Computed values

HSE run on SrY3Zn4 [P4/mmm], neutral Sr vacancy, 32-atom cell, from the pure elements (remark: doubtful: it includes the strain energy of another functional's geometry) finished: E_form = 1.70 eV
r²SCAN run on Fe4Co3Pd [I4/mmm], (100) surface, slab thickness = 3.8 Å finished: total magnetic moment per atom = 2.29 μ_B/atom